Simulation summary

Calculations on Ga$_{4}$Te$_{2}$SeS (Pm, monoclinic) (+1% uniaxial strain along [010]) with HSE06+D3 yield a lattice constant a of 6.674 Å, a lattice constant b of 3.939 Å, a lattice constant c of 8.545 Å, a density of 4.881 g/cm³, a mean distance to the nearest neighbour of 2.464 Å and a shortest distance from S to its first shell of neighbours of 2.341 Å.
Calculations on Ru$_{2}$RhSc$_{3}$Ge$_{3}$ (Amm2, orthorhombic) with r2SCAN yield a volume of 16.3 Å³/atom.
Calculations on Na3TeF (Pm-3m) (+0.5% biaxial strain in the (001) plane) with LDA yield a computed smallest direct gap of 2.520 eV.
With r2SCAN, we obtain for SnCdZn$_{5}$O$_{8}$ (Immm, orthorhombic) a median energy of the optical transitions of 8.210 eV.